Computed values

When the (1 0 0) face of tetragonal HfIr8 in I4/mmm, tetragonal (8.2-Å-thick slab) is calculated with HSE06 hybrid DFT, the calculated bandgap energy is 0.00 eV. We ran HSE06 hybrid DFT on Ni3Fe in P4/mmm and found that its calculated bandgap energy is 0.00 eV. We ran PBEsol+DMFT on the (1 1 0) face of tetragonal ScTiCo2 in P4/mmm, tetragonal (6.3-Å-thick slab) and found that its calculated bandgap energy is 0.00 eV. We ran HSE06 hybrid DFT on the (100) surface of PdNiAu6 in I4/mmm (8.1 Å film) and found that its calculated bandgap energy is 0.00 eV. When the (11-20) face of hexagonal Zr2TiN in P63/mmc, hexagonal (6.3-Å-thick slab) is calculated with DFT-LDA, the calculated bandgap energy is 0.00 eV. We ran r2SCAN meta-GGA on the (1 0 1) face of tetragonal CoSn4 in P4/nbm, tetragonal (8.3-Å-thick slab) and found that its calculated bandgap energy is 0.00 eV. When orthorhombic TiTaIr2Co4 in Pmm2, orthorhombic is calculated with GAM, the calculated bandgap energy is 0.00 eV. We ran vdW-DF3-opt2 on the (1 1 0) face of tetragonal Hf4VC5 in I4/mmm, tetragonal (9.1-Å-thick slab) and found that its calculated bandgap energy is 0.00 eV. When tetragonal YFeCrSi2 in I-4m2, tetragonal is calculated with PBEsol+DMFT, the calculated bandgap energy is 0.00 eV. We ran HSE12s+SOC on the (1 0 0) face of tetragonal TaRuRhGe in I-4m2, tetragonal (8.0-Å-thick slab) and found that its calculated bandgap energy is 0.00 eV. We ran GW (G₀W₀@r2SCAN) on a two-dimensional (2D) nanosheet of rhombohedral InSbSeTe2 in R-3m, rhombohedral (N = 2 layers) and found that its calculated bandgap energy is 0.91 eV. We ran HSE06 hybrid DFT on the (1 0 0) face of orthorhombic W5Ag3 in Immm, orthorhombic (8.3-Å-thick slab) and found that its calculated bandgap energy is 0.00 eV. We ran HSE06 hybrid DFT on SrAgIn2 in R-3m and found that its calculated bandgap energy is 0.00 eV. When the (100) surface of Ti2Pd2In in P4/mbm (11.0 Å film) is calculated with HISS, the calculated bandgap energy is 0.00 eV. When a film with its surfaces parallel to the (10-10) planes of Ca2Cu3 (thickness ~11 Å, Li replacing the outermost Ca atoms) is calculated with HISS, the calculated bandgap energy is 0.00 eV. We ran HISS+SOC on hexagonal YAuSi in P63mc, hexagonal and found that its calculated bandgap energy is 0.00 eV. As measured, In0.5Ga0.5As (alloy) has a band gap of 0.8 eV (polycrystal, 100 K, direct, n = 5e16 to 2.5e18 cm-3, photoconductivity). We ran HSE06 hybrid DFT on the (0 1 0) face of orthorhombic ordered In0.5Ga0.5As in Pmc21, orthorhombic (14.4-Å-thick slab) and found that its calculated bandgap energy is 1.14 eV. When trigonal ThCu2P2 in P-3m1, trigonal is calculated with HSE12s, the calculated bandgap energy is 0.47 eV. When the (001) surface of Hf4NbN4 in I4/m (6.8 Å film) is calculated with r2SCAN meta-GGA, the calculated bandgap energy is 0.00 eV. When the (10-10) face of rhombohedral CaPd2NiGa4 in R-3m, rhombohedral (4.8-Å-thick slab) is calculated with HSE06 hybrid DFT, the calculated bandgap energy is 0.00 eV. When orthorhombic Ti3MoCo2Si3 in Amm2, orthorhombic is calculated with DFT (PBEsol), the calculated bandgap energy is 0.00 eV. We ran HISS on the (001) surface of TlNiO3 in Pnma (5.2 Å film) and found that its calculated bandgap energy is 1.95 eV. When the (1 0 0) face of monoclinic Mg2Ga2Al3 in C2/m, monoclinic (14.2-Å-thick slab) is calculated with HSE06 hybrid DFT, the calculated bandgap energy is 0.00 eV. We ran DFT (PBEsol) on monoclinic RbAgO2 in C2/c, monoclinic and found that its calculated bandgap energy is 1.30 eV.